Compound & Symmetry & System & Method & Conduction band minimum below the vacuum level [eV] \\
\hline
MgHg2S3 & Cmc21 & (110) surface, ending in HgS over HgS, from the bulk band edges & r²SCAN+rVV10 & 4.4 \\
CaV2O6 & C2/m & (111) slab, outermost layer O, subsurface O and O, from the bulk band edges & DFT-HSE06 & 4.3 \\